PBEsol run on Ru (space group P63/mmc), solute Mo on the (0001) surface, unreconstructed, with the A step (close-packed, with a square microfacet), on the vicinal (01-19) surface with terraces 10.5 Å wide on average, between A and B steps in turn, one Mo per 8.1 Å of step, with Mo in place of a top-layer Ru atom in the terrace's middle finished: z − z(unrelaxed terrace) = -0.04 Å, minimum Mo-Ru distance = 2.56 Å
PBEsol run on copper (space group Fm-3m), atomic oxygen adsorbed on the (111) surface, unreconstructed vicinal (557) surface, close-packed A-type steps (square microfacet), terrace width 12.4 Å, one O per 7.6 Å of step length, O at a mid-terrace fcc hollow site, bound to 3 terrace Cu atoms finished: z − z(unrelaxed terrace) = 1.13 Å, minimum O-Cu distance = 1.88 Å
PBEsol run on platinum (space group Fm-3m), atomic hydrogen adsorbed on the (111) surface, H* on the hcp site in the middle of the terrace (CN = 3 to terrace Pt), one adsorbate per 8.3 Å step length, non-reconstructed (332) vicinal slab, 12.8 Å terraces, close-packed B-step with a triangular microfacet finished: z − z(unrelaxed terrace) = 0.98 Å, minimum H-Pt distance = 1.84 Å
PBEsol run on molybdenum (space group Im-3m), Al solute atom at the (110) surface, unreconstructed vicinal (5 4 -1) surface, steps along [1-11], terrace width 11.5 Å, one Al per 8.1 Å of step length, Al substituting for a surface-layer Mo atom in the middle of the terrace finished: z − z(unrelaxed terrace) = 0.10 Å, minimum Al-Mo distance = 2.75 Å
PBEsol run on nickel (space group Fm-3m), atomic sulfur adsorbed on the (111) surface, unreconstructed vicinal (557) surface, close-packed A-type steps (square microfacet), terrace width 12.0 Å, one S per 7.3 Å of step length, S at a mid-terrace fcc hollow site, bound to 3 terrace Ni atoms finished: z − z(unrelaxed terrace) = 1.55 Å, minimum S-Ni distance = 2.11 Å